* Ir8Nb (I4/mmm), (110) surface, d_slab = 5.8 Å: LDA (remark: doubtful: it includes the strain energy of another functional's geometry) surface energy 3.59 J/m2
* Cu2AuPd2 (C2/m), (001) surface, d_slab = 4.3 Å: HSE06 theoretical band gap 0.00 eV
* MgAc2O4 (I4/mmm), (100) surface, 3.9 Å film: PBEsol electron affinity 1.54 eV
* full-Heusler SnPd2Mn, (110) surface, d_slab = 4.5 Å: PET-OMat-S (machine-learned potential) surface energy 0.95 J/m2
* Sr4SbTe2Cl (I4/mmm): PBEsol elastic constant C13 10.74 GPa, elastic constant C33 61.66 GPa, elastic constant C44 13.64 GPa, Poisson's ratio (Hill average) 0.245, longitudinal speed of sound in a polycrystal 3.602 km/s, transverse speed of sound in a polycrystal 2.093 km/s
* La3Ni4Ga2 (C2/m): PBEsol mean distance from Ga to its 5 nearest neighbours 2.465 Å
* Cu2Ir2S5O (P1): r²SCAN density 7.059 g/cm³, mean distance to the nearest neighbour 2.152 Å, lattice constant a 5.885 Å, lattice constant b 5.925 Å, lattice constant c 5.990 Å, mean distance from O to its 3 nearest neighbours 2.047 Å
* Al5Pt11 (P2/m), Ir at the Pt position (site 1 of 7), 1 out of 22: PBEsol density of states within about 0.4 eV of the Fermi level 0.366 states/eV per atom